Simulation summary

the O-for-C substitution in the near-interface region of SiO2 on polar-oriented 4H-SiC (0.1 Å from the C-face 4H-SiC (000-1) interface (interface 2) into the amorphous SiO2, bonded to 4 Si) was studied in HSE06 hybrid DFT (remark: one site in one model; this method missed its lab check), where its optical transition level for charge +2 → +1 above E_V of 4H-SiC equals 2.25 eV, its E_relax after vertical transition (+2 → +1) equals 0.54 eV, its optical transition level for charge +1 → +2 above E_V of 4H-SiC equals 1.00 eV, its E_relax after vertical transition (+1 → +2) equals 0.71 eV and its configuration coordinate displacement ΔQ for the +2/+1 transition equals 2.1 amu^½ Å. an extra carbon atom in an interstitial position near the Al2O3/SiC(0001) boundary (4H polytype) (amorphous Al2O3 on 4H-SiC(000-1) (C face), interface no. 2, 4.4 Å from the interface into the Al2O3, coordinated by 1 Al + 2 O at q = +2 and by 3 Al + 1 O at q = -2) was studied in HSE06 hybrid DFT (remark: one site in one model; a metastable level; includes a wider rearrangement of the stack; not converged with the cell's size; this method missed its lab check), where its optical transition level for charge +2 → +1 above E_V of 4H-SiC equals 3.43 eV, its E_relax after vertical transition (+2 → +1) equals 1.37 eV, its optical transition level for charge +1 → +2 above E_V of 4H-SiC equals 0.51 eV, its E_relax after vertical transition (+1 → +2) equals 1.55 eV and its configuration coordinate displacement ΔQ for the +2/+1 transition equals 2.1 amu^½ Å.